Task: estimate the PBE result for Lu2MgS4 in Fd-3m.
Answer: formation energy from the elements -1.88 eV/atom

Q: What does r2SCAN+U give for F6 Mn1 Ni1 in Pn-3?
A: The formation energy from the elements is -2.45 eV/atom.

Q: What does r2SCAN+rVV10 give for Ga2 Mn5 Sn1 in Imm2?
A: The formation energy from the elements is -0.12 eV/atom.

Q: What does r2SCAN+rVV10 give for N2 Sb1 U2 in I4/mmm?
A: The formation energy from the elements is -1.50 eV/atom.

Q: What does PBE give for C2 Lu2 Ru1 in Pnma?
A: The formation energy from the elements is -0.36 eV/atom.

Q: What does r2SCAN give for Fe(OH)Cl2·H2O in P1?
A: The formation energy from the elements is -1.11 eV/atom.

Task: estimate the PBE result for D03 YMg3.
Answer: formation energy from the elements -0.09 eV/atom

Task: estimate the PBE result for BaCrSe2 in P4/nmm.
Answer: formation energy from the elements -1.18 eV/atom

Task: estimate the r2SCAN+D4 result for Cl1 F7 Si2 in R3m.
Answer: formation energy from the elements -3.14 eV/atom

Task: estimate the r2SCAN result for Hf1 Ni5 in F-43m.
Answer: formation energy from the elements -0.32 eV/atom

Task: estimate the r2SCAN result for Co1 Ni1 Si2 W2 in Ama2 (non-spin-polarized).
Answer: formation energy from the elements -0.39 eV/atom

Task: estimate the r2SCAN+U result for In1 Lu3 O6 in R3.
Answer: formation energy from the elements -3.40 eV/atom

Q: What does optB86b-vdW give for PbSnBr4 in Pmn21?
A: The formation energy from the elements is -0.86 eV/atom.

Task: estimate the r2SCAN+U result for Li3 Ni1 O5 Sb1 in P-1.
Answer: formation energy from the elements -1.93 eV/atom

Q: What does r2SCAN give for H6 P1 Si3 in I2_13?
A: The formation energy from the elements is -0.01 eV/atom.

Q: What does rev-vdW-DF2 give for N2 S2 in P2_1/c?
A: The formation energy from the elements is 0.65 eV/atom.
Experimentally, it has a formation enthalpy of 460 kJ/mol for S4N4 (monoclinic, 298 K).

Task: estimate the r2SCAN result for O4 Tc1 V1 in I4_1md.
Answer: formation energy from the elements -2.15 eV/atom

Q: What does r2SCAN give for Cu3VTe4 in Fmm2?
A: The formation energy from the elements is -0.23 eV/atom.

Task: estimate the r2SCAN+rVV10 result for MnPO4 in C2/c.
Answer: formation energy from the elements -2.34 eV/atom

Q: What does r2SCAN give for Y2RuZn3 in P21/m?
A: The formation energy from the elements is -0.40 eV/atom.

Task: estimate the PBE result for TmPt2Cd in Fm-3m.
Answer: formation energy from the elements -0.86 eV/atom

Task: estimate the r2SCAN+rVV10 result for Bi1 Ca1 Rb1 in P4/nmm.
Answer: formation energy from the elements -0.88 eV/atom

Task: estimate the r2SCAN+rVV10 result for Zr2TlN MAX phase.
Answer: formation energy from the elements -1.17 eV/atom

Q: What does r2SCAN give for Os1 Pt1 Si2 Th1 in P4/nmm?
A: The formation energy from the elements is -1.03 eV/atom.